Computed values

hexagonal CW in P-6m2 (WC prototype, [2-1-10] compression, all other stresses zero) was studied in r²SCAN, where its volumetric strain (expansion positive) under 12% compressive strain equals -7.6 %, its volumetric strain (expansion positive) under 14% compressive strain equals -8.9 %, its volumetric strain (expansion positive) under 16% compressive strain equals -10.1 %, its volumetric strain (expansion positive) under 18% compressive strain equals -10.8 % and its volumetric strain (expansion positive) under 20% compressive strain equals -10.7 %. TiO2 in P42/mnm (rutile-type structure, in shear on (001) along [010], other stresses relaxed) was studied in r²SCAN, where its volume strain εV under 1.4% applied shear strain equals 0.0 %.